Relaxed structures from a DFT study of a Ga vacancy near the interface of Al2O3 on Ga-terminated GaAs(001)

They can include metastable forms and reference structures, such as a clean host or a free molecule. Learned potentials proposed many of the starting structures, and made any amorphous part.

A periodic cell (Al112As96Ga111H4O190, charge -2, net moment 1 μB), relaxed in HSE06:
513
Lattice="11.3358 11.3358 0 -11.3358 11.3358 0 -0.0466 0.1965 31.2178" pbc="T T T"
Ga 8.665 8.69 0.147
O 1.734 4.081 0.231
Ga -2.668 8.694 0.154
Ga -8.768 8.822 0.218
Ga 2.574 8.82 0.222
O 1.735 15.418 0.23
Ga -11.203 11.25 0.313
Ga 0.137 11.249 0.318
Ga -3.171 14.088 0.256
Ga 8.167 14.079 0.251
Ga -5.534 16.836 0.321
Ga 5.806 16.837 0.323
Ga -6.074 11.807 0.485
Ga 5.265 11.804 0.472
Ga 2.86 2.904 0.973
Ga 2.865 14.238 0.963
As -1.519 4.289 1.38
As -1.517 15.628 1.38
As 1.26 7.149 1.465
As -4.262 7.262 1.486
As 7.071 7.261 1.485
As 1.258 18.486 1.464
As -1.438 10.046 1.739
As 9.894 10.045 1.733
As -7.237 10.051 1.697
As 4.104 10.053 1.696
As -9.994 12.664 1.915
As 1.349 12.666 1.913
As -4.371 12.798 1.87
As 6.965 12.792 1.864
As 4.372 15.771 1.949
As 4.371 4.436 1.953
Ga -2.869 5.733 2.922
Ga -2.869 17.07 2.923
Ga -0.117 2.961 2.992
Ga 2.694 5.843 3.036
Ga -5.723 8.601 2.999
Ga 5.613 8.603 3.003
Ga -0.112 14.297 2.99
Ga 2.695 17.176 3.03
Ga -0.033 8.524 3.057
Ga -0.036 19.861 3.054
Ga -2.884 11.374 3.192
Ga 8.449 11.372 3.19
Ga -8.545 11.342 3.3
Ga 2.795 11.343 3.3
Ga -5.635 14.296 3.334
Ga 5.703 14.293 3.328
As 1.331 4.343 4.446
As -1.478 7.113 4.447
As 1.336 15.68 4.444
As -1.478 18.451 4.446
As -1.49 1.553 4.502
As -7.167 7.219 4.454
As 4.168 7.222 4.46
As -4.333 9.95 4.526
As 7.006 9.95 4.53
As -1.484 12.889 4.502
As -4.195 4.422 4.566
As 1.333 9.913 4.583
As -7.127 12.836 4.616
As 4.214 12.837 4.616
As -4.195 15.761 4.569
As 1.329 21.249 4.581
Ga 2.739 2.941 5.943
Ga -0.06 5.738 5.917
Ga -5.74 5.792 5.897
Ga 5.599 5.798 5.904
Ga -2.888 8.526 5.913
Ga 8.451 8.526 5.92
Ga -0.068 11.426 5.916
Ga 11.262 11.425 5.915
Ga 2.743 14.277 5.943
Ga -0.055 17.077 5.912
Ga -2.859 2.939 5.983
Ga -8.54 8.566 5.979
Ga 2.794 8.567 5.989
Ga -5.702 11.402 5.989
Ga 5.635 11.402 5.994
Ga -2.853 14.277 5.981
As 4.196 4.355 7.319
As -1.479 9.986 7.316
As 9.861 9.988 7.319
As 4.202 15.688 7.327
As 1.34 1.491 7.353
As -1.449 4.337 7.383
As 1.36 7.14 7.36
As -4.326 7.162 7.36
As 7.018 7.163 7.367
As -7.141 9.998 7.385
As 4.203 9.993 7.389
As -4.286 12.847 7.365
As 1.352 12.824 7.355
As 7.053 12.845 7.373
As -1.44 15.677 7.376
As 1.366 18.483 7.354
Ga -0.068 2.895 8.802
Ga -2.908 5.732 8.784
Ga 2.799 5.749 8.781
Ga -5.719 8.592 8.802
Ga -0.054 8.588 8.769
Ga 5.62 8.587 8.818
Ga -8.569 11.415 8.795
Ga -2.864 11.411 8.762
Ga 2.779 11.408 8.798
Ga 8.466 11.397 8.773
Ga -0.054 14.24 8.79
Ga -5.729 14.27 8.768
Ga 5.603 14.255 8.78
Ga -2.889 17.072 8.789
Ga 2.8 17.091 8.774
Ga -0.043 19.93 8.772
As 1.368 4.32 10.158
As -1.497 7.175 10.171
As 4.208 7.15 10.207
As -4.284 10.019 10.179
As 1.37 9.982 10.22
As 7.08 9.989 10.191
As -7.141 12.839 10.177
As -1.463 12.81 10.206
As 4.215 12.81 10.204
As 9.859 12.801 10.219
As -4.313 15.661 10.204
As 1.39 15.657 10.155
As 7.02 15.656 10.222
As -1.468 18.517 10.165
As 4.186 18.526 10.213
As 1.359 21.34 10.233
Ga -0.021 17.1 11.543
Ga 2.759 2.908 11.591
Ga -0.053 5.748 11.552
Ga -5.719 5.786 11.628
Ga -2.892 8.598 11.617
Ga -5.689 11.442 11.596
Ga -0.032 11.419 11.649
Ga 5.666 11.37 11.632
Ga -2.909 14.216 11.623
Ga 2.771 14.236 11.582
Ga 5.705 5.825 11.67
Ga 2.784 8.532 11.667
Ga 8.418 8.508 11.657
Ga 11.27 11.408 11.69
Ga 8.394 14.17 11.652
Ga 2.782 19.932 11.691
As -1.452 4.295 12.93
As 4.158 4.354 12.931
As -1.43 15.672 12.922
As 1.331 7.086 13.037
As -1.451 9.976 13.043
As 4.245 9.961 13.032
As -7.068 10.051 13.041
As 4.153 15.685 12.963
As 1.368 1.531 13.067
As -4.34 7.248 13.056
As 6.879 7.377 13.129
As 9.843 9.968 13.069
As -4.333 12.821 13.094
As 1.401 12.846 13.051
As 7.001 12.771 13.138
As 1.333 18.473 13.055
Ga -2.889 17.176 14.169
Ga -2.852 5.738 14.273
Ga -5.842 14.321 14.408
Ga -0.037 14.335 14.419
Ga 5.48 14.272 14.418
Ga -0.072 2.982 14.473
Ga 2.805 5.69 14.484
Ga 0.004 8.586 14.467
Ga -2.886 11.346 14.477
Ga 2.898 11.434 14.451
Ga -8.452 11.5 14.453
Ga 2.797 17.065 14.458
Ga -0.056 19.919 14.51
Ga -5.745 8.655 14.598
Ga 8.398 11.26 14.6
As 4.234 7.366 15.429
As -4.381 4.454 15.62
As -4.326 15.82 15.564
As -1.464 7.049 15.794
As 1.598 9.917 15.797
As -9.763 9.963 15.787
As -1.438 12.848 15.775
As 9.842 12.842 15.827
As -1.534 18.404 15.84
As 4.03 18.593 15.885
As 1.35 4.317 15.974
As 6.96 9.894 16.017
As 4.121 12.939 15.99
As -7.209 12.994 15.995
As 1.376 15.667 15.951
As -4.191 9.982 16.085
Ga 5.609 5.994 16.897
Ga 8.138 14.191 16.94
Ga -3.101 14.254 16.864
Ga -11.132 11.535 16.977
Ga 0.227 11.509 16.954
Ga -5.666 5.947 17.076
Ga 5.804 11.628 17.235
Ga -5.501 11.744 17.223
Ga 0.132 5.987 17.349
Ga 2.854 8.098 17.25
Ga 0.149 17.339 17.3
Ga -3.173 19.513 17.335
Ga -2.963 8.092 17.378
Ga 2.395 14.02 17.549
Ga 2.372 2.721 17.599
Ga 2.669 19.94 17.696
H 4.861 5.019 17.887
O 6.628 7.243 17.95
O -4.588 7.306 17.927
O 1.053 7.612 17.866
O -4.311 13.122 17.874
O 6.875 13.121 17.95
O 0.928 19.017 17.923
O -10.046 12.57 18.188
O 1.278 12.588 18.176
H 5.045 16.347 18.174
O -0.26 10.492 18.425
O -2.595 15.021 18.446
O -0.157 21.741 18.44
O -2.743 3.681 18.506
O 4.146 8.297 18.637
O 4.637 11.075 18.638
O -6.998 8.399 18.695
O -6.512 11.244 18.709
O -1.689 8.072 18.804
Al -0.235 20.031 18.802
O -0.156 5.063 18.935
Al 0.186 8.831 18.871
O -0.041 16.418 18.909
O -1.899 19.337 18.87
O 2.803 3.87 19.019
O 2.856 15.114 19.008
O -8.995 10.005 19.21
O 1.947 9.906 19.437
Al 5.779 7.602 19.536
Al -10.213 11.293 19.543
Al -3.768 13.784 19.473
Al 7.45 13.773 19.543
Al -5.372 7.735 19.55
Al 0.989 11.396 19.579
Al -1.414 3.877 19.714
Al 3.662 9.608 19.747
Al -1.289 15.228 19.67
Al -7.313 9.77 19.809
O -4.946 15.114 20.038
Al 1.292 4.724 20.126
Al 5.173 11.869 20.054
Al -6.104 12.143 20.124
Al 4.346 15.075 20.116
O 6.257 15.114 20.136
Al -6.98 15.386 20.089
Al 1.415 16.083 20.086
O 4.887 6.011 20.223
O 0.27 3.138 20.348
O 1.806 6.551 20.317
O -3.813 7.004 20.324
O 6.866 11.977 20.312
O -4.393 12.113 20.33
O 9.045 13.615 20.342
O -2.2 13.676 20.329
O 1.998 17.892 20.283
O -6.135 6.288 20.424
O 0.35 14.526 20.362
O -4.009 18.212 20.383
Al -2.269 7.764 20.492
O 6.084 9.225 20.489
O -5.253 9.357 20.484
O -0.061 8.567 20.649
Al -2.469 18.994 20.564
O 0.036 19.921 20.58
O 4.353 13.346 20.654
O -6.979 13.582 20.707
Al -4.271 5.346 20.783
O -0.467 11.322 20.803
O 10.892 11.271 20.787
Al -4.102 16.514 20.792
O -2.394 4.891 20.888
O -2.271 16.267 20.853
Al 3.412 6.61 21.035
O -9.487 12.226 21.002
O 1.814 12.262 21.023
Al 3.597 18.081 21.014
O 3.77 8.356 21.141
O 8.756 9.339 21.112
O -2.572 9.408 21.104
O -7.554 8.519 21.214
Al 7.334 10.438 21.213
Al -3.978 10.527 21.223
O 4.172 10.844 21.154
O -7.044 11.048 21.202
O 3.235 15.946 21.249
O 3.055 4.642 21.29
Al 9.708 12.437 21.351
Al -1.613 12.502 21.384
Al 0.677 18.422 21.381
Al 0.516 7.026 21.462
Al -0.922 9.83 21.61
O 0.353 16.661 21.628
Al -0.912 21.102 21.573
Al 0.862 2.195 21.666
O 0.242 5.24 21.674
Al 0.9 13.596 21.706
Al 3.376 12.363 21.782
Al -7.957 12.538 21.822
O -1.451 18.482 22.049
O -1.432 7.129 22.066
Al 4.994 9.232 22.162
O 8.54 11.552 22.228
Al -6.312 9.316 22.257
O -2.766 11.606 22.258
Al -1.427 5.253 22.389
Al -1.313 16.631 22.37
O -4.565 5.263 22.548
O -4.598 16.517 22.508
O -0.599 1.825 22.625
O -0.572 13.217 22.64
O 2.132 2.738 22.816
O 6.442 10.299 22.841
O 2.139 14.145 22.845
O 3.524 6.51 22.923
O -4.853 10.358 22.865
O 3.555 17.884 22.895
Al 2.966 4.47 23.043
O 6.006 7.848 23.026
Al 3.009 15.843 23.015
O 1.079 19.037 23.004
O 1.035 7.651 23.051
O -5.306 7.913 23.051
O -2.345 3.847 23.34
Al -5.935 6.217 23.311
Al 5.376 6.164 23.315
O -0.581 9.712 23.343
O -4.658 13.454 23.279
O 6.655 13.455 23.252
O -2.308 15.217 23.319
O -0.59 21.008 23.319
O 3.985 12.148 23.421
O -7.365 12.215 23.472
Al -4.096 15.138 23.511
Al 7.199 15.15 23.49
O -7.599 9.427 23.636
O 3.694 9.377 23.572
O -6.72 15.687 23.631
O 4.651 15.714 23.612
Al 7.638 11.674 23.747
Al -0.703 7.602 23.836
Al 2.644 7.887 23.778
Al -3.679 11.703 23.774
Al -0.672 18.97 23.796
Al 2.676 19.263 23.77
Al -1.521 2.449 23.999
O -0.748 5.813 24.036
Al -1.495 13.824 24.02
O -0.672 17.174 24.008
Al -4.201 8.891 24.093
Al 7.09 8.868 24.062
Al 5.314 12.955 24.247
O -9.863 12.025 24.273
O 1.499 12.036 24.268
Al -6.005 12.972 24.281
Al 3.075 10.87 24.441
Al 0.383 10.688 24.483
Al -8.267 10.911 24.465
Al 0.366 22.001 24.464
Al 1.514 2.563 24.604
O 2.008 4.429 24.562
O -3.092 10.211 24.596
O 8.213 10.18 24.564
Al 1.547 13.941 24.609
O 2.054 15.813 24.562
O -2.564 7.828 24.686
O -2.567 19.142 24.681
O 8.74 12.716 24.836
O -2.573 12.754 24.855
O -0.2 3.069 24.961
O -9.583 9.713 25.021
O 1.755 9.706 25.032
O -0.169 14.446 24.968
O -6.043 6.296 25.069
O 5.297 6.274 25.073
O -4.919 11.849 25.223
O 6.399 11.839 25.198
O 6.799 15.54 25.158
O -4.516 15.553 25.157
Al -0.485 4.79 25.394
Al -6.329 15.791 25.413
Al 4.997 15.797 25.388
Al -0.446 16.168 25.387
O 2.319 7.18 25.472
Al -1.846 9.39 25.502
O -6.647 13.988 25.539
O 4.64 13.981 25.483
O 2.34 18.54 25.457
Al -1.872 20.711 25.478
O -0.322 8.17 25.577
O -5.219 8.967 25.633
O 6.09 8.95 25.613
O -0.315 19.509 25.553
O -0.725 10.785 25.836
O -0.75 22.111 25.808
O -7.353 11.404 25.943
O 3.979 11.387 25.917
Al 2.23 5.456 26.01
Al 2.26 16.822 26.011
Al 1.33 8.465 26.221
Al 1.332 19.807 26.211
O -1.954 5.122 26.342
Al -5.484 7.339 26.331
Al 5.852 7.327 26.33
O -1.933 16.473 26.318
O 2.019 2.296 26.368
Al -5.692 10.534 26.37
Al 5.637 10.523 26.352
Al -3.549 12.495 26.422
Al 7.776 12.488 26.405
O 2.018 13.64 26.371
Al -2.376 7.105 26.497
Al -2.372 18.439 26.481
O 3.743 4.871 26.639
Al -7.64 13.07 26.603
Al 3.689 13.054 26.58
O 3.766 16.215 26.644
Al -3.742 4.569 26.702
O 0.611 5.223 26.729
Al -3.726 15.914 26.71
O 0.637 16.591 26.732
O -3.999 6.508 26.806
O -3.993 17.843 26.811
O -3.42 14.123 27.045
O 7.915 14.114 27.037
O -2.452 8.914 27.099
O -2.457 20.249 27.087
Al 10.521 11.073 27.537
O -6.718 7.243 27.585
O 4.614 7.237 27.58
Al -0.805 11.086 27.562
O -4.66 11.5 27.616
O 6.668 11.491 27.597
O 2.08 9.014 27.75
O 2.081 20.352 27.743
Al 0.851 2.289 27.762
O -6.511 9.847 27.845
O 4.821 9.841 27.832
O -2.267 12.023 27.804
O 9.06 12.01 27.793
Al 0.856 13.636 27.766
O -5.294 15.873 27.783
O 6.055 15.866 27.8
O -0.668 3.152 27.985
O -1.397 6.913 27.991
O -10.655 11.883 28.006
O 0.69 11.895 28.026
O -0.664 14.504 27.987
O -1.392 18.254 27.979
Al -0.942 5.169 28.085
Al -0.928 16.517 28.077
O -6.993 13.02 28.219
O 4.345 13.012 28.192
Al 4.5 5.542 28.251
Al 4.518 16.881 28.257
Al -2.328 2.653 28.42
Al -7.596 8.546 28.379
Al 3.74 8.542 28.378
Al -2.324 14 28.425
O -0.328 9.701 28.516
O -0.333 21.031 28.501
Al 4.836 11.319 28.748
O -2.717 15.86 28.725
Al -1.681 19.879 28.749
O -2.706 4.507 28.751
Al -1.676 8.544 28.759
Al -6.506 11.323 28.764
Al -9.922 10.351 28.902
Al 1.424 10.354 28.91
O 1.851 2.829 29.107
O 3.029 5.372 29.106
O 1.862 14.173 29.106
O 3.047 16.709 29.114
Al -3.643 11.46 29.213
Al 7.694 11.453 29.198
Al -4.379 4.861 29.284
O -8.322 11.292 29.273
O 3.024 11.293 29.269
Al -4.393 16.201 29.272
Al -8.21 13.049 29.527
Al 3.137 13.052 29.512
O 0.096 5.34 29.569
O 0.104 16.683 29.566
O -5.641 6.036 29.73
O 5.675 6.027 29.726
O -2.915 9.847 29.713
O 8.418 9.838 29.703
Al 1.708 4.568 29.777
Al 1.719 15.912 29.777
O -3.043 13.192 29.874
O 8.29 13.179 29.869
O -7.83 8.48 30.053
O 3.511 8.481 30.054
O -5.329 11.456 30.078
O 6.009 11.453 30.064
H -0.562 0.965 30.402
H -0.564 12.297 30.408
O -1.552 7.723 30.46
O -1.555 19.055 30.453
O 1.184 10.149 30.695
O 1.173 21.48 30.688
O -4.423 15.568 30.907
O 6.909 15.561 30.916
O -7.407 13.299 31.049
O 3.937 13.302 31.035
Ga -0.477 6.253 31.127
Ga -0.476 17.592 31.124
